Computed values

| Crystal | Space group | Case | Functional | Result |
|---|---|---|---|---|
| SnPtTe4 | P2/m | Sb substituting for Sn, 1 in 4 | PBE+D3(BJ) | lattice constant a 5.383 Å; lattice constant b 4.135 Å; lattice constant c 7.292 Å; mean distance from the doped site to its 6 nearest neighbours 3.003 Å; change in volume per atom 0.202 % |
| Hf2SnS6 | P-3m1 | Br substituting for S (site 3 of 3), 1 in 24 | r2SCAN+D3(BJ) | lattice constant a 3.630 Å; lattice constant c 17.77 Å; mean distance from the doped site to its 3 nearest neighbours 2.771 Å; change in volume per atom 0.392 % |